DFT results

[DFT (r2SCAN)] non-crystalline In–Ga–Zn oxide with [In]:[Ga]:[Zn] = 2:3:1, In atom (with a share of the trapped electrons; neighbours O at 2.12, 2.12, 2.13 and 2.16 Å; nearest metal Ga at 3.07 Å; 2.04 Å from the defect) at an O vacancy (charge 0; the missing O was bonded to 2 In and 2 Ga; nearest metals Ga at 1.6 Å, In at 2.0 Å, In at 2.2 Å, Ga at 2.2 Å and Zn at 3.5 Å) (remark: a learned potential made the glass): gain of s electrons in the atom's sphere (relative to the same atom without the defect) = 0.05
[rev-vdW-DF2] OH adsorbed on Mo(321) precovered with 1.8 acac per nm², 1.67 nm² cell, acac: acetylacetonate (remark: the layer has a lower arrangement that the search missed): net Bader charge on the adsorbate = -0.62 e, work function change on adsorption = -0.01 eV, highest harmonic wavenumber of the adsorbate = 3627 cm-1
[hybrid DFT (HSE06)] beta-Ga2O3 (C2/m), Ca on Ga's site next to a vacancy of Ga, on the Ga site with 4 O neighbours at a mean 1.84 Å and the Ga site with 6 O neighbours at a mean 2.00 Å, net spin 0 μB at charge -2 and 1 μB at charge -3, in a metastable form at charge -2 (remark: one charge is never the lowest (negative U); may be a broken-symmetry spin state; the pair isn't bound at some charges; an unsure charge correction; the carrier's state changes on the way, so the curve is extrapolated; the carrier changes its orbital on the way; from an extrapolated curve; such barriers missed their lab check, and real ones can be far lower): classical capture barrier from the configuration-coordinate curves (electron capture at charge -2) = 0.25 eV
[harmonic transition-state theory on RPBE//rev-vdW-DF2] reaction Ni(Me-amd)* + H* → Ni* + HMe-amd* on Ni/Si-terminated NiSi(010) (axes b < a < c), HMe-amd: N,N'-dimethylacetamidine, Me-amd: N,N'-dimethylacetamidinate (remark: the saddle is only one stage's, and another may be higher; DFT didn't follow the whole path): log10 of the forward rate constant in s⁻¹ (200 °C, per site at unit coverages) = 2.2, log10 of the forward rate constant in s⁻¹ (300 °C, per site at unit coverages) = 4.2, log10 of the forward rate constant in s⁻¹ (400 °C, per site at unit coverages) = 5.5, log10 of the backward rate constant in s⁻¹ (300 °C, per site at unit coverages) = 8.7
[DFT (r2SCAN)] vanadium(III) nitride (P-6m2), Auᵢ migration: Bader charge of Au (at the transition state) = 0.04 e, magnetic moment of Au (at the transition state) = 0 μB, relaxation volume (at the transition state) = 25.1 Å³, shortest Au-N distance (at the transition state) = 2.14 Å, shortest Au-V distance (at the transition state) = 2.49 Å
[hybrid DFT (HSE06)] nitrogen vacancy near the Al₂SiO₅/GaN(0001) interface, interface 1: Ga-polar GaN(0001) against Al₂SiO₅, site 1.5 Å into GaN with 4 Ga neighbours (remark: one site in one model; the defect moves or rebonds away from this site; this method missed its lab check): effective correlation energy U (charge 0) = -0.68 eV
[DFT (r2SCAN)] ZrC (Fm-3m), dissolved Na, rich limits set by the pure elements or spontaneous vacancies, ignoring other compounds (remark: not checked against measurements): equilibrium activation energy of diffusion as an interstitial, from its most stable site (Zr-rich) = 2.62 eV, equilibrium activation energy of diffusion as an interstitial, from its most stable site (C-rich) = 3.76 eV
[rev-vdW-DF2] outward H migration at ferromagnetic Co(0001), weakest-bound of 7 H adatoms per supercell (14.7 atoms/nm²), from its preferred site 2.15 to 4.3 Å below the surface to its preferred subsurface site in the top 2.15 Å, others still adsorbed (remark: not checked against measurements): overall barrier (without zero-point energy) = 0.61 eV, zero-point correction to the barrier = 0.02 eV, rate prefactor (300 °C) = 9.3e+12 s⁻¹
[rev-vdW-DF2//r²SCAN+rVV10] anatase TiO₂(001) with a terminal hydroxyl coverage of 4.7 OH/nm², reaction OH* + tBuOH → OtBu* + H2O (surface group's replacement), 1.28 nm² simulation cell (remark: not checked against measurements): adsorption energy before reaction (negative if bound) = -0.88 eV, reaction energy (from the separated reactants to the separated products) = -0.36 eV, reaction energy (from the separated reactants to the adsorbed products, before desorption) = -0.57 eV, desorption energy of the gaseous product = 0.21 eV
[r²SCAN+rVV10] single iron adatom on a bare RuAl(110) surface, prior to any reaction with the substrate (remark: this method missed its lab check; the program warned about an electronic state; the slab's magnetism may be an artefact): binding energy against the free atom (positive if bound) = 4.16 eV
[transition-state theory on RPBE//r²SCAN+rVV10] otherwise clean GaAs(110), reaction CH3* + H* → CH4(g) (recombinative desorption) at two bonded surface atoms (In-CH3 and As-H), 1.35 nm² cell (remark: r2SCAN+rVV10 missed its lab check on barriers; a higher saddle may lie on the way): log10 of the rate constant of crossing the barrier in s⁻¹ (400 °C) = 1.9, log10 of the rate constant of crossing the barrier in s⁻¹ (550 °C) = 3.9, log10 of the rate constant of crossing the barrier in s⁻¹ (700 °C) = 5.3
[r²SCAN on HSE06 geometries] zinc-blende boron nitride, Mg(B)-Mg(B), charge 0, spin 1, about C2v symmetry, nucleus: N with 2 B at 1.46 to 1.47 Å and 2 Mg at 1.86 Å, with the most spin (remark: probably depends on the cell's size): net spin on the atom (in its Voronoi cell) = 0.456 electrons